Simulation summary

the Σ77 (645)[11-2] symmetric tilt grain boundary in diamond-cubic Si was studied in r2SCAN (remark: not checked against measurements; may depend on the cell's size), where its ideal work of separation equals 2.35 J/m^2.
the Σ85 (920)[001] symmetric tilt grain boundary in fcc Al was studied in PBEsol (remark: not checked against measurements), where its ideal work of separation equals 1.77 J/m^2.